According to EV93, molybdenum on the iron site (MoFe) (15-fold site) in η-Fe$_5$Si$_3$ (1 in 20) (remark: doubtful: the cells may differ in a second way, such as a distortion that only some of them made, so their differences needn't come from the stated change) has a DOS within ~0.4 eV of E$_F$ of 0.762 states/eV per atom, a spin polarization around the Fermi energy of -43.58 %, a M$_{tot}$ per cell of 33.51 μ_B and a maximum local spin moment of 2.666 μ_B.
At the DFT-HSE06 level, a (11$\bar{2}$0)-cut slab of Ca$_2$AgAuAs$_2$ (about 9 Å thick, with Li for the outermost Ag) shows a CBM depth below vacuum of 2.9 eV.
According to DFT (LDA), the (11-20) surface of MgHgI2 (space group R-3m) (10.2 Å film) has a calculated E$_g$ (direct) of 2.361 eV.
At the DFT-PBEsol level, the (100) surface of WCo3 (space group I4/mmm) (3.6 Å film) shows a mean nearest-neighbour distance of 2.350 angstrom, a slab thickness between the outermost nuclei of 1.961 angstrom and a minimum nearest-neighbour distance of 2.343 angstrom.
According to r²SCAN+D3(BJ), monoclinic ordered ScSbSe$_{1.5}$Te$_{1.5}$ (space group Cm) has a mean interlayer spacing ⟨d⟩ of 9.873 angstrom.
According to r²SCAN+SOC, tetragonal Ba$_2$Cd (space group I4/mmm) has a DOS within ~0.2 eV of E$_F$ of 0.992 states/eV per atom and a mean Fermi velocity ⟨v$_F$⟩ of 4.283 10⁵ m/s.
At the MS-B86bl level, niobium on the hafnium site (NbHf) (site 2 of 4) in rhombohedral Hf$_7$C$_3$ (space group R$\bar{3}$m) (1 in 28) (remark: doubtful: it includes the strain energy of another functional's geometry) shows a substitution energy E$_{sub}$ of 0.4 eV.
According to DFT-r2SCAN, a (110)-cut slab of MnBiO$_4$ (about 8 Å thick (on the ordered crystal's own axes)) has a net magnetization of 0.3 μB/atom.